First-principles data

Q: What does LDA+SOC give for GeNbPd in No. 194?
A: The electronic DOS in a window of about ±0.2 eV centered on the Fermi energy is 0.636 states/eV per atom.